Simulation summary

Compound; Space group; System; Method; Remark; Isotropic hyperfine coupling constant of ¹⁷⁷Hf [MHz]; Axial part (A∥ − A_iso)/2 of the ¹⁷⁷Hf hyperfine tensor [MHz]
monoclinic HfO₂; P2₁/c; Sr-Cu pair (Sr_Hf–Cuᵢ), charge 0, spin 1/2, about C1 symmetry, nucleus: Hf with 7 O at 2.04 to 2.29 Å, 3.77 Å from the atom with the most spin; DD-PBE0 on HSE06 geometries; "hardly checked against measurements for such a metal; the isotropic part lacks core polarization"; 4.45; 0.93
HfZrO₄; Pc; Al-F pair (Al_Zr–F_O), polar orthorhombic phase, Hf and Zr in alternate (001) planes, charge -1, spin 1/2, on the O site with 1 Hf and 2 Zr at a mean 2.11 Å, about C1 symmetry, nucleus: Hf with 7 O at 2.06 to 2.28 Å, 3.57 Å from the atom with the most spin; DD-PBE0 on HSE06 geometries; "hardly checked against measurements for such a metal; the isotropic part lacks core polarization"; 9.18; 0.40